{"compound": "polar orthorhombic (Pca21) Hf0.5Zr0.5O2 with Be on 3.12% of the cation sites and compensating vacancies on 1.56% of the O sites", "system": "film orientation (111), +2% biaxial strain, Zr16Hf15BeO63 simulation cell, one quasi-random structure", "method": "r2SCAN+rVV10", "effective coordination number of O": 3.2, "average length of bonds to O [Å]": 2.114}
{"compound": "(Ga, Nb) co-doped monoclinic HfO2 (P21/c) with 12.5% Ga and 12.5% Nb on the cation sites", "system": "fully relaxed, single Hf24Ga4Nb4O64 SQS", "method": "r2SCAN+rVV10", "effective coordination number of O": 3.3, "average length of bonds to O [Å]": 2.092}